DFT results

r²SCAN+rVV10 predicts that a Si dangling bond (backed by two Si and one O) near the interface of SiO2 on Si(001) (1.2 Å into the Si from interface 1, total charge 0, reaction: Si-H + H′2 → Si-H′ + HH′) (remark: one path at one site in one model; the same calculation in HSE06 missed its lab check) has an energy of the initial state with respect to a lone neutral passivated site and a free H2 molecule of -0.11 eV, a transition-state energy relative to the isolated neutral passivated site and gas-phase H2 of 1.95 eV and an energy of the final state with respect to the neutral passivated site alone and a free H2 molecule of 0.50 eV.

RPBE predicts that a singly coordinated O bonded to one Hf near the a-HfO2/monolayer WS2 interface (1.4 Å into the amorphous HfO2 from interface 1, total charge 0, reaction: O-H + H′2 → O-H′ + HH′) (remark: one path at one site in one model; not checked against measurements) has an energy of the initial state with respect to a lone neutral passivated site and a free H2 molecule of 0.43 eV and an energy of the final state with respect to the neutral passivated site alone and a free H2 molecule of 0.51 eV.

HISS gives a near-interface N dangling bond with mixed back bonds (two Si, one Ga) for Si3N4 on polar-oriented Al0.25Ga0.75N (1.1 Å into the amorphous Si3N4 from interface 1, the metal face, (0001), of Al0.25Ga0.75N against Si3N4, total charge 0, reaction: N-H + H′2 → N-H′ + HH′) (remark: one path at one site in one model; an end point may not be fully relaxed; the path dips below its start; not checked against measurements) an energy of the initial state with respect to a lone neutral passivated site and a free H2 molecule of 1.97 eV.

DFT (r2SCAN) predicts that a near-interfacial Si DB (back bonds to 2 O and 1 Si) in the SiO2/Si0.75Ge0.25(110) structure with Si0.75Ge0.25 constrained in-plane to the Si lattice (1.4 Å into the amorphous SiO2 from interface 1, total charge 0, reaction: Si-H + H′2 → Si-H′ + HH′) (remark: one path at one site in one model; the same calculation in HSE06 missed its lab check) has an energy of the initial state with respect to a lone neutral passivated site and a free H2 molecule of 0.47 eV, a transition-state energy relative to the isolated neutral passivated site and gas-phase H2 of 2.40 eV and an energy of the final state with respect to the neutral passivated site alone and a free H2 molecule of 0.03 eV.